formula  system  functional  shortest Ni-Al distance from the solute [Å]  shortest Ni-Sc distance from the solute [Å]  Voronoi volume of the Ni solute [Å³]
substitutional Ni on the Sc site at the Σ5 (210)[001] symmetric tilt grain boundary in L1₂-ordered Al₃Sc  preferred segregation site, areal solute density 1/1.12 nm⁻²  r2SCAN meta-GGA  2.42  2.69  14.4